Computed values

the gas-phase dissociative ionization e⁻ + SiCl2(NEtMe) → SiCl(NEtMe)⁺ + Cl + 2 e⁻
functional: B2GP-PLYP-D3(BJ)//ωB97X-D3(BJ)
remark: not checked against measurements
thermodynamic energy threshold E_thr at 0 K: 11.00 eV

gas-phase DI channel e⁻ + CHClBr → 2e⁻ + CHBr⁺ + Cl
functional: PBE0-D3(BJ)//ωB97X-D3(BJ)
remark: not checked against measurements
thermodynamic energy threshold E_thr at 0 K: 12.77 eV